Simulation summary

La3K3S3TeSe2 (No. 8) / r2SCAN / mean interatomic distance between selenium and its 6 nearest neighbouring atoms: 3.203 Å / mean interatomic distance between tellurium and its 6 nearest neighbouring atoms: 3.301 Å
Na2La2Se3S (Cm) / r2SCAN / mean interatomic distance between selenium and its 6 nearest neighbouring atoms: 3.045 Å / mean interatomic distance between sulfur and its 6 nearest neighbouring atoms: 2.996 Å